Simulation summary

When LiKS (P4/nmm) is calculated with WC, the theoretical band gap is 3.12 eV.
We ran PBEsol on rocksalt magnesium sulphide (Fm$\bar{3}$m) and found that its theoretical band gap is 2.74 eV.